Computed values

At the harmonic transition-state theory on optB88-vdW//rev-vdW-DF2 level, the surface reaction AlH(CH3)2Br(ads) + TaBr4(ads) → Al(CH3)2Br(ads) + TaHBr4(ads) on Al-terminated Al3Ta(110) (remark: the same calculation in rev-vdW-DF2 missed its lab check on barriers; close to its periodic image, so may depend on the cell's size; the barrier may be too low, as DFT didn't follow the whole path; a much lower path may exist) shows a log10 of the site-normalized forward rate constant in s⁻¹ at unit coverages, 200 °C of -12.0, a log10 of the site-normalized forward rate constant in s⁻¹ at unit coverages, 300 °C of -7.9, a log10 of the site-normalized forward rate constant in s⁻¹ at unit coverages, 400 °C of -5.0 and a log10 of the reverse rate coefficient in s⁻¹ per surface site at 300 °C, for unit coverages of the reacting species of -5.6. At the HSE06 level, a Si dangling bond (backed by three Si, a centre of the Pb family) near the interface of SiO2 on Si(001) under 1.5% biaxial compression (depth in Si = 0.9 Å, relative to interface 1) (remark: one site in one model) shows a net spin magnetic moment in charge state 0 of 1 μ_B, a nearest-neighbour distance of the Si atom (Si–Si), q = 0 of 2.3 Å, a q_IAO(Si), charge state 0 of -0.07 e and a highest Hirshfeld atomic spin density, on Si, q = 0 of 0.56 μ_B. According to a collision-limit estimate on ωB97M-V//PBE0-D3(BJ), the gas-phase reaction WOF4(thf) → WOF4 + THF (thf: tetrahydrofuran) (remark: not checked against measurements) has an upper limit of log10 k∞ (k∞ in s⁻¹) at 200 °C of 7.3, an upper limit of log10 k∞ (k∞ in s⁻¹) at 300 °C of 9.2 and an upper limit of log10 k∞ (k∞ in s⁻¹) at 400 °C of 10.6. According to transition-state theory on rev-vdW-DF2//r²SCAN+rVV10, the reaction [CO2]H* + RuO4 → [CO2]ORuO2(OH)* at a full inhibitor layer of HCOOH (bound by HCOOH → CHO2* + ½ H2; 5.6 per nm²) on TiN (100), bare (10 Pa gas pressure, 1.78 nm² cell) (remark: not checked against measurements; its electronic state is in doubt; with estimated vibrations) has a decadic logarithm of the reverse reaction rate constant, k in s⁻¹, at 250 °C of -4.6 and a log10 of the reactive uptake coefficient at 250 °C of -3.7. According to rev-vdW-DF2//r²SCAN+rVV10, the reaction Ru(tmm)(CO)3 → Ru(tmm)(CO)2* + CO* (Ru(tmm)(CO)3 = tricarbonyl(trimethylenemethane)ruthenium) at a full inhibitor layer of iodoethane (bound by EtI → C2H4* + I* + ½ H2; 2.5 per nm²), less one molecule per cell, on bare Ru(0001) (1.57 nm² cell) (remark: not checked against measurements; from a constrained structure, not a true saddle; the inhibitors move aside, over an unknown barrier) has an apparent barrier (transition state vs. separated reactants) of -2.53 eV, a barrier height measured from the adsorbed state of 0.37 eV and a shift of the transition-state energy by the inhibitor, inhibited less uninhibited surface, each at its best site of 0.81 eV. At the ωB97M-V/SMD//B3LYP-D4 level, the aqueous cleavage of the Ge-Si bond of Ge(SiH3)(OH)2-SiH3 (a cluster model of SiGe) by OH⁻ (3 further explicit waters, etchant at 1 mol/L, associative path) (remark: this method missed its lab check; the change with temperature is unreliable; ωB97M-V's barriers for Ge and SiGe are far above those from measured etch rates) shows an effective activation Gibbs energy at 80 °C (maximum rise above the lowest preceding minimum, reactants included) of 87.9 kJ mol⁻¹ and a log10(k_Eyring/s⁻¹) per bond at 80 °C with 1 mol/L etchant of -0.1. According to r2SCAN, polar orthorhombic (Pca21) HfO2 with Be on 3.12% of the cation sites and compensating vacancies on 1.56% of the O sites ((001) film at 0% biaxial strain, one quasi-random Hf31BeO63 cell, single domain, axis 1 the long one and 3 along the polarization as counted from fluorite) (remark: not checked against measurements) has an elastic tensor component C11 of 354 GPa, an elastic tensor component C22 of 388 GPa, an elastic tensor component C33 of 379 GPa, an elastic tensor component C23 of 121 GPa, an elastic tensor component C13 of 103 GPa and an elastic tensor component C12 of 137 GPa. According to transition-state theory on ωB97M-V//r²SCAN+rVV10, the reaction C5H13O2Si* + H* → C3H8 + C2H6O2Si* at a full inhibitor layer of trimethoxy(propyl)silane (bound by Si(nPr)(OMe)3 + H* → SiC5H13O2* + CH4O; 1.6 per nm²) on a-Ta2O5 with an OH site density of 4.7 sites/nm² (in-plane cell area 1.27 nm²) (remark: r2SCAN+rVV10 missed its lab check on layers' densities and losses; one patch of a glass that a learned potential made; the loss may only thin the layer; the slab has a lower form; with estimated vibrations) has a log10(net TOF / s⁻¹) at 150 °C, without competing reactions of -10.1, a log10(net TOF / s⁻¹) at 250 °C, without competing reactions of -5.7, a log10(net TOF / s⁻¹) at 350 °C, without competing reactions of -2.6 and a log10(net TOF / s⁻¹) at 450 °C, without competing reactions of -0.4. According to r²SCAN+rVV10, pseudomorphic Mg on clean MgO(100) (3 ML) has a Φ of 3.76 eV, a d_min(first layer–O_sub) of 2.32 Å and an unsigned Hirshfeld spin moment per atom in the outermost layer of 0.00 μ_B. At the PBEsol on r²SCAN+rVV10 geometries level, rutile TiO2 with 1 Ga for Ti and 1 P for Ti in 8 formula units (lowest arrangement found, stress-free, space group Cm, the ideal rutile cell's axes a ≤ b) (remark: this method missed its lab check; functionals give different space groups) shows an ε_∞ along a of 6.13, an optical dielectric constant along the b axis of 6.13 and an ε^∞_cc of 7.45. At the r2SCAN level, an In atom (bonded to 6 O; to 5 O without the defect; 3.30 Å from the defect) at interstitial H (charge -1; as H on metal; nearest metals Zn at 1.9 Å, In at 1.9 Å, In at 2.1 Å, In at 3.2 Å and In at 3.3 Å) in amorphous In-Ga-Zn-O (In:Ga:Zn = 2:2:1) (remark: such values missed their lab check, which had only other elements; a learned potential made the glass; usually not the lowest form at this charge) shows a ¹¹⁵In C_Q of -159 MHz and a quadrupole asymmetry parameter η of 0.36. According to r2SCAN, wurtzite Al0.67Sc0.33N with Y on 16.7% of the cation sites ((0001) film at -1% biaxial strain, one quasi-random Al24Sc16Y8N48 cell) (remark: the same calculation in r2SCAN+rVV10 missed its lab check) has an ε∞ (E ⊥ c) of 5.36 and an ion-clamped dielectric constant parallel to c of 5.53. At the r²SCAN-D4//ωB97X-D3(BJ) level, the gas-phase electron–HfCl(NH2) collision process yielding the Hf(NH2)⁺ fragment ion, a neutral Cl atom and 2 free electrons (remark: not checked against measurements; the spin-orbit correction may lower a closed shell slightly too much) shows a thermochemical onset at 0 K of 11.52 eV. At the r2SCAN level, the O(i)-H(i) complex in monoclinic gallia (charge +1, at a 3-fold site of O, C1 symmetry, atom: the defect's H, with 1 O as neighbours) shows an on-site force constant along the stiffest axis (all other atoms fixed) of 28.2 eV/Å², an on-site IFC (intermediate axis, other atoms fixed) of 5.89 eV/Å², a lowest eigenvalue of the single-atom Hessian (all other atoms frozen) of 3.06 eV/Å² and a H − D isotopic difference in harmonic zero-point vibrational energy (ZPVE) of 87 meV. According to ωB97M-V//ωB97X-D3(BJ), gaseous SnF3Cl (name: chlorotrifluorotin) has a cation relaxation energy (E_relaxed − E_neutral geometry) of -0.79 eV and a change in anion energy upon geometry optimization from the neutral structure of -1.13 eV. At the HSE06 on r²SCAN+rVV10 geometries level, a free-standing (100) slab of polar orthorhombic (Pca21) ZrO2 with 6 cation layers (polarization along c, H2O adsorbed on both sides, 3 per side per 26 Å² surface cell) (remark: the same calculation in r2SCAN+rVV10 missed its lab check) shows an E_surf (mean of both faces, relative to the crystal and free H2O at 0 K) of -0.30 J/m² and a ΔE per adsorbed H2O with respect to the clean film (negative when adsorption is favored) of -0.899 eV. According to LC-ωPBE-D3(BJ)/SMD//B3LYP-D4 with no outer waters, the aqueous conversion of [Bi(C5H7O2)(H2O)6]²⁺ (square antiprismatic, singlet, ligand bound by 2 carbonyl O) to [Bi(C5H7O2)(H2O)5]²⁺ (pentagonal bipyramidal, singlet, ligand bound by 2 carbonyl O) (balanced by liquid water; ligand, in any protonation state: acetylacetonate) (remark: not checked against measurements) has a standard free energy change ΔG° at 25 °C of -7.1 kJ mol⁻¹. According to HSE06 on r²SCAN geometries, a Zn atom (bonded to 4 O at 1.93 to 2.08 Å) in amorphous In-Ga-Zn oxide (In:Ga:Zn = 1:1:2) (defect-free, quenched sample 3) (remark: such values missed their lab check; a learned potential made the glass) has a ⁶⁷Zn quadrupole coupling constant (C_Q) of -18.8 MHz. According to r²SCAN+rVV10, polar orthorhombic (Pca21) ZrO2 with Ca on 3.12% of the cation sites and Ta on 6.25% of the cation sites (stress-free, one quasi-random Zr29Ta2CaO64 cell) has an average volume per cation of 33.85 Å3 and an average anion off-centering along the polar direction, relative to the fluorite sites of 0.289 Å. At the HSE06 (relaxed in HSE06) level, an O vacancy holding one H in amorphous In-Ga-Zn oxide (In:Ga:Zn = 1:3:6) (mean over sites) (remark: a learned potential made the glass; not checked against measurements; the RPA puts such levels lower in energy; some of its traps are shallow in r2SCAN, and may ionise in a larger cell) shows an E_CBM - E(+1/-1) of -0.46 eV and a depth of the ε(+1/-1) transition level below the CBM, after any downhill hop at each charge of -0.52 eV. According to optB88-vdW//rev-vdW-DF2, the reaction Mo(N(CH3)2)* + O* → Mo(CH3NCH2)* + OH* on Mo(321) (remark: the same calculation in rev-vdW-DF2 missed its lab check) has a reaction barrier referenced to the separately adsorbed reactants of 1.28 eV. At the r2SCAN level, interfacial Ti at coincident Cu(001)/TiN(001) (solute coverage 1 atom per 0.83 nm², 13:9 coincidence cell, 33.7° rotation, TiN strained 1.5% and 1.5%) (remark: this method missed its lab check; an idealized interface, with no sites tried inside the TiN) shows a Rice-Wang strengthening energy per solute atom (positive = strengthening, negative = embrittling), solute remaining on the TiN surface of 3.24 eV and a change in ideal work of separation per unit area on solute segregation, solute remaining on the TiN surface of 0.62 J/m². According to scalar-relativistic r²SCAN, a neutral I atom interacting with a neutral Cs atom in vacuum (lowest state identified, spin-unrestricted SCF) has a ⟨S²⟩ value at R = 1.4 Å of 2.01, a ⟨S²⟩ value at R = 1.5 Å of 2.00, a ⟨S²⟩ value at R = 1.6 Å of 2.00, a ⟨S²⟩ value at R = 1.8 Å of 2.00, a ⟨S²⟩ value at R = 2 Å of 0.00 and a ⟨S²⟩ value at R = 2.2 Å of 0.00. According to HSE06 on r²SCAN+rVV10 geometries, an (100)-oriented 180° domain boundary in polar orthorhombic Zr0.75Hf0.25O2, space group Pca2_1 (with the tetragonal pattern reversed and the polar layers in register, cations ordered with one Hf in each 12-atom cell) (remark: not checked against measurements) has a σ_DW of 292 mJ/m² and a collective domain-wall motion barrier (one step, O crossing the cation plane) of 47.8 mJ/m².